{"formula": "CsCl-type RuAl", "case": "-4.5% uniaxial strain along [111], other dimensions held", "xc": "DFT-PBEsol", "basal-plane ρλ [10⁻¹⁶ Ω m²]": 5.433, "ρλ product along [001] [10⁻¹⁶ Ω m²]": 5.367, "strain energy [meV per atom]": 38.88, "axial stress under uniaxial loading (tensile positive) [GPa]": -22.62}
{"formula": "NbRuMo", "sg": "P3m1", "xc": "DFT (r2SCAN)", "basal-plane ρλ [10⁻¹⁶ Ω m²]": 6.056, "ρλ product along [001] [10⁻¹⁶ Ω m²]": 5.519}
{"formula": "Mo2InC", "sg": "R3m", "xc": "DFT (r2SCAN)", "basal-plane ρλ [10⁻¹⁶ Ω m²]": 9.143, "ρλ product along [001] [10⁻¹⁶ Ω m²]": 23.45}
{"formula": "MoZn2", "sg": "R-3m", "xc": "DFT (r2SCAN)", "basal-plane ρλ [10⁻¹⁶ Ω m²]": 8.898, "ρλ product along [001] [10⁻¹⁶ Ω m²]": 16.58}
{"formula": "PtAgCu2", "sg": "P4mm", "case": "on the lattice of NiAgCu2", "xc": "DFT-PBEsol", "basal-plane ρλ [10⁻¹⁶ Ω m²]": 7.664, "ρλ product along [001] [10⁻¹⁶ Ω m²]": 10.50}
{"formula": "CaF2-type NiSi2", "case": "+3.6% biaxial strain in the (111) plane, other dimensions held", "xc": "DFT (LDA)", "basal-plane ρλ [10⁻¹⁶ Ω m²]": 11.14, "ρλ product along [001] [10⁻¹⁶ Ω m²]": 13.11, "strain energy [meV per atom]": 36.10, "average of the two in-plane principal stresses (tension taken as positive) [GPa]": 11.60}
{"formula": "PdAu2Zn", "sg": "I-4m2", "case": "on the lattice of NiAu2Zn", "xc": "DFT-PBEsol", "basal-plane ρλ [10⁻¹⁶ Ω m²]": 13.65, "ρλ product along [001] [10⁻¹⁶ Ω m²]": 6.873}
{"formula": "Pt", "case": "+3% uniaxial strain along [111], other dimensions held", "xc": "WC", "basal-plane ρλ [10⁻¹⁶ Ω m²]": 3.468, "ρλ product along [001] [10⁻¹⁶ Ω m²]": 3.918}